- t-Hf0.5Zr0.5O2 (P42/nmc), in-plane lattice fixed to the polar phase's (111) plane at +1% biaxial strain, most stable orientation of this phase, one Hf16Zr16O64 special quasirandom structure: r2SCAN+rVV10 ⟨Z*⟩ of Hf 5.30 e, ⟨Z*⟩ of Zr 5.38 e, ⟨Z*⟩ of O -2.67 e
- excess Mo atom in non-crystalline HfAl2O5, charge q = +5, EF − E_VBM = Eg/2, mean of the per-cell minimum-energy sites: PBEsol on r2SCAN geometries (remark: not checked against measurements; a learned potential made the glass) solution energy with bulk molybdenum as the reference state 3.22 eV, dissolution energy with respect to a free Mo atom -3.90 eV
- α-AlF3(01-12) + 1 AlF3, reaction AlI2* + F* + HI(g) → AlI3* + HF(g) at the added Al atom (originally bonded to 5 F), simulation cell with a 1.92 nm² cross-section parallel to the surface: rev-vdW-DF2//r2SCAN+rVV10 (remark: not checked against measurements; a state may be metastable) reaction energy of the ligand's uptake 0.56 eV
- Ti2AlN (P6_3/mmc), tungsten diffusion by exchange with a vacancy, Al-site substitutional–vacancy pair, vacancy also on the Al site: r2SCAN meta-GGA (remark: not checked against measurements) solute–vacancy binding enthalpy at 0 K (positive when the pair is bound) 0.05 eV
- AlCpI2 adsorbed on Al/Co-terminated CoAl(110): detailed balance with unit sticking on rev-vdW-DF2 (remark: this method missed its lab check on binding energies; a bond is so stretched that an adsorbate may be little more than its pieces; close to its periodic image, so may depend on the cell's size) log10 of the desorption rate constant in s⁻¹ at 200 °C -24.9, log10 of the desorption rate constant in s⁻¹ at 300 °C -17.1, log10 of the desorption rate constant in s⁻¹ at 400 °C -11.7
- Mo in place of one Ir atom 0.7 Å below the stepped Ir(211) surface: RPBE on rescaled rev-vdW-DF2 geometries (remark: the same calculation in rev-vdW-DF2 missed its lab check on pure metals) substitutional formation energy E_form (Mo supplied by solid molybdenum, Ir removed to solid iridium) -0.89 eV, energy of segregation from the corresponding site 4.6 Å deep to this site (negative if favorable) 0.18 eV
- gas-phase reaction NbF5 + H2 → NbHF4 + HF: PBE0-D3(BJ) modulus of the imaginary harmonic frequency of the transition structure 791 1/cm, R(H-H) at the transition state, bond breaking 1.041 Å, length of the Nb-F bond being cleaved at the first-order saddle point 2.162 Å, TS F-H bond distance (bond being made) 1.132 Å, TS Nb-H bond distance (bond being made) 1.914 Å
- 4H-SiC (P63mc), interstitial C next to interstitial O, 4H polytype, charge +2, on the C site with 4 Si at 1.88 to 1.90 Å, atom: C with 2 C at 1.39 to 1.43 Å and 1 Si at 1.75 Å, part of the defect: r2SCAN ΔSCF (remark: such values missed their lab check) C 1s core-level binding energy shift relative to the average over C sites in the perfect crystal 2.25 eV, initial-state component of the C 1s XPS chemical shift, referenced to the mean of all carbon sites in the defect-free crystal 2.64 eV, ΔEB(C 1s) due to final-state effects (vs. site-averaged C in the pristine host) -0.39 eV
- zirconium carbide (Fm-3m), ruthenium interstitial: r2SCAN meta-GGA QTAIM atomic charge q(Ru) 0.09 e, local magnetic moment on Ru 0.0 Bohr magnetons, relaxation volume 23.8 Å^3, closest Ru-C contact 1.96 Å, closest Ru-Zr contact 2.17 Å
- H2 on a (2×1)-O overlayer at threefold hollows on W(110), θ_O = 1/2 ML, coverage 0.88 per nm², reacted: split into 2 × H (on W), 1 H-H bond opened: r2SCAN+rVV10 (remark: not checked against measurements; other products may be lower) adsorption energy of the reacted state relative to the gas-phase molecule (negative if exothermic) -1.09 eV
- gas-phase dissociative ionization e⁻ + iPr-amd → (CH3)2CHNCNCH(CH3)2 + CH3⁺ + 2 e⁻, parent molecule: the neutral radical of the N,N'-diisopropylacetamidinato ligand: r2SCAN-D4//ωB97X-D3(BJ) (remark: not checked against measurements) minimum energy thermochemically required for the reaction at 0 K 11.11 eV
- gaseous Y(tfac)3, tfac: trifluoroacetylacetonato: PBE0-D3(BJ) permanent electric dipole moment 3.55 D, E_HOMO -7.38 eV, calculated HOMO–LUMO gap 5.09 eV, vibrational zero-point energy 705.9 kJ mol⁻¹, standard-state entropy at 298 K 877 J/(mol K), harmonic wavenumber of the most intense infrared absorption 1679 1/cm
- amorphous 2:3:1 indium-gallium-zinc oxide, O atom (bonded to 2 In and 2 Zn; 3.19 Å from the defect) at an O vacancy holding two H (charge 0; as two H on metals; the missing O was bonded to 2 In, 1 Ga and 1 Zn; nearest metals In at 1.8 Å, Ga at 2.1 Å, Zn at 2.4 Å, In at 2.4 Å and In at 3.4 Å): r2SCAN meta-GGA (remark: such values missed their lab check; a learned potential made the glass) ¹⁷O C_Q 1.56 MHz, asymmetry ηQ of the quadrupole coupling tensor 0.43
- elementary step CH2N* → CH2* + N* on the Al3Ti(110) surface: non-spin-polarized r2SCAN+rVV10//rev-vdW-DF2 (remark: the same calculation in rev-vdW-DF2 missed its lab check; these minima needn't be the lowest) Ea (forward, from the last local minimum before the TS) 1.166 eV, reverse activation barrier from the local minimum immediately after the transition state 1.453 eV
- amorphous Ta2O5 with 4.7 OH per nm², reaction O-H* + Ru(EtCp)2 → O-Ru(EtCp)* + EtCpH (Ru(EtCp)2 = bis(ethylcyclopentadienyl)ruthenium) at a full inhibitor layer of butylphosphonic acid (bound by BuPO3H2 + OH* → PC4H10O3* + H2O; 4.7 per nm²), less one molecule per cell,, 1.27 nm² cell: rev-vdW-DF2//r2SCAN+rVV10 (remark: not checked against measurements; one patch of a glass that a learned potential made; the reference layer relaxed to a lower form; the separated products may be too high; the slab has a lower form) E(separated products) − E(separated reactants) 1.90 eV
- Nb–N bond cleavage in NbO(OH)2-NHNbO(OH)2 (a cluster model of an oxidized niobium nitride surface) by H3PO4 in aqueous solution, microsolvated by 3 additional H2O, etchant at 1 M, associative route (new group binds the metal first), not the lowest identified: ωB97M-V/SMD//B3LYP-D4 (remark: this method missed its lab check; the metal has fewer neighbors than in many solids, so may react far more easily than its film; the metal may hold too few waters; ωB97M-V's barriers on metals are below measured ones; forms with a further bridge, which can be much lower, were left out) largest free energy barrier at 25 °C measured from the reactants or any preceding minimum 37.2 kJ mol⁻¹
- cleavage of the MoBr(CO)4–Br bond in gas-phase MoBr2(CO)4: B2GP-PLYP-D3(BJ)//ωB97X-D3(BJ) (remark: not checked against measurements) D_0 2.48 eV
- Si3N4 on polar-face GaN, Ga atom (bonded to 3 N at 1.92 to 1.98 Å; 1.8 Å from the defect's centre; 0.8 Å into the GaN from the interface at the Ga face (0001) of GaN) at an N vacancy (charge 0; spin moment 1 μB; 1.4 Å into the GaN from the interface at the Ga face (0001) of GaN) in a stack: r2SCAN ΔSCF on HSE06 geometries (remark: atoms' shifts narrowly missed their lab check; one small model of the interface; the mean of any spin-split line; includes a move of the unpaired electrons, which photoemission may not show) change in the same atom's Ga 2p binding energy on introducing the defect -0.02 eV
- reaction TiCpCl3(g) + 10 SiHCl3(g) → TiSi2(s) + 7 SiCl4(g) + SiCl2(g) + 5/2 C2H4(g) + H2(g) + 3 HCl(g): ωB97M(2) with measured sublimation enthalpies and rev-vdW-DF2's formation energy of the solid (remark: the same calculation in ωB97M-V missed its lab check) ΔH_rxn(298 K) 4.29 eV
- amorphous 1:3:6 indium-gallium-zinc oxide, H atom (neighbours Zn at 1.73 Å (which has 3 O), Ga at 1.85 Å (3 O); nearest O at 2.55 and 2.77 Å) at an O vacancy holding one H (charge 0; as H on metal; the missing O was bonded to 1 Ga and 3 Zn; nearest metals Ga at 1.8 Å, Zn at 1.9 Å, Zn at 2.4 Å, Zn at 2.7 Å and Ga at 2.9 Å): LAK on r2SCAN geometries (remark: a learned potential made the glass; it may ionize in a larger cell; this form is never the stable one in HSE06) s-orbital spin population in the atom's PAW sphere 0.019 electrons
- zinc-blende SiGe (F-43m), vacancy of Ge, an ordered alloy, charge -2, spin 1, about D2d symmetry, nucleus: Ge with 4 Si at 2.40 to 2.42 Å, 6.37 Å from the atom with the most spin, mean of 4 alike: DD-PBE0 on HSE06 geometries (remark: a lower, rearranged state exists; the state is in doubt) site spin magnetisation (Voronoi-cell integration) 0.015 electrons
- amorphous 3:1:1 indium-gallium-zinc oxide, O atom (bonded to 3 In; 2.90 Å from the defect) at interstitial H (charge +1; as a hydroxyl; nearest metals In at 2.6 Å, In at 2.7 Å, In at 2.8 Å, Ga at 2.8 Å and In at 3.0 Å): r2SCAN meta-GGA (remark: such values missed their lab check; a learned potential made the glass) ¹⁷O C_Q 5.54 MHz, asymmetry ηQ of the quadrupole coupling tensor 0.37
- gas-phase dissociative ionization e⁻ + SiF(NMe2)2 → SiF(NMe2)⁺ + NMe2 + 2 e⁻: PBE0-D3(BJ)//ωB97X-D3(BJ) (remark: not checked against measurements) minimum energy thermochemically required for the reaction at 0 K 10.68 eV
- Pca2_1 HfO2 (011) slab in vacuum (4 cation layers), polarization along c, per 37 Å² cell: 3 H2O on each side, 1 H⁺ removed from the positive side and added to the negative side: r2SCAN+rVV10 (remark: not checked against measurements) ECN of cation layer 1 from the P+ surface 6.4, ECN of cation layer 2 from the P+ surface 6.9, ECN of cation layer 3 from the P+ surface 6.7, ECN of cation layer 4 from the P+ surface 6.3
- CH3C(N)NCH2O adsorbed on the Cu(111) surface: RPBE//rev-vdW-DF2 (remark: the same calculation in rev-vdW-DF2 missed its lab check) E_form using CH4, NH3, H2O and H2 gases as references 6.81 eV
- InP (F-43m) with Sn on 3.7% of the In sites (7.3×10²⁰ cm⁻³), periodic array of neutral dopants, at the undoped r2SCAN+rVV10 lattice, no spin-orbit coupling: TASK on r2SCAN geometries (remark: not checked against measurements) calculated host bandgap before doping 1.814 eV
- gaseous AlMe(SMe)⁻, singlet, anion of: (methanethiolato)(methyl)aluminium: ωB97X-D3(BJ) Hirshfeld charge of the aluminum atom -0.18 e, methyl ligand charge (Hirshfeld) -0.38 e, Hirshfeld charge on the methanethiolato ligand -0.45 e
- Al8Mo3 (C2/m), molybdenum vacancy, the 4i Mo site, cell with β = 101°: r2SCAN + defect scattering theory (remark: not checked against measurements; only the initial slope, as a whole at.% may add far less; may not be converged with the cell's size) direction-averaged residual resistivity per atomic percent in the dilute limit 14300 μΩ cm per at.%, Δρ0,a/c in the dilute limit 10800 μΩ cm per at.%, Δρ0,b/c in the dilute limit 19600 μΩ cm per at.%, specific residual resistivity along the c axis (dilute limit) 12800 μΩ cm per at.%
- O at an interstitial site in amorphous In-Zn oxide (In:Zn = 1:1 at. ratio), at a site where it rests at charge 0 as a peroxide ion, with O bonded to Zn at 1.98 Å, Zn at 2.10 Å, In at 2.62 Å, and O bonded to Zn at 2.03 Å, In at 2.11 Å: r2SCAN meta-GGA (remark: a learned potential made the glass; not checked against measurements, and a related check on crystals missed; a single hole may be bound too weakly; one site in one model) effective correlation energy U -0.08 eV
- aqueous reaction Si(NH2)3-N(SiH3)2 + OH⁻ (Si–N scission, SiN_x cluster model), 3 extra explicit H2O, [etchant] = 1 M, associative pathway: r2SCAN-D4/SMD//B3LYP-D4 (remark: this method missed its lab check; the change with temperature is unreliable; ωB97M-V's Si-N barriers are far below those from measured etch rates) log10 of the Eyring rate constant per bond (s⁻¹) at 80 °C and 1 M etchant 2.6
- N on O's site in amorphous InGaZnO4, at an O site originally bonded to Ga at 1.83 Å, Zn at 1.93 Å, Zn at 1.96 Å: HSE06 hybrid DFT (remark: a learned potential made the glass; not checked against measurements, and a related check on crystals missed; one site in one model; includes a lasting rearrangement of the glass) transition level ε(+1/−1) measured from the VBM 1.53 eV
- splitting of Si(OSiH3)F2-OSiH3 (SiO2 model cluster) at the Si–O bond by H2O2 (its O–O bond remaining unbroken) under aqueous conditions, 3 extra explicit H2O, [etchant] = 1 M, associative pathway: B3LYP-D4/C-PCM (remark: this method missed its lab check) Gibbs free energy increase at 25 °C between the two points that define the ωB97M-V barrier 80.9 kJ mol⁻¹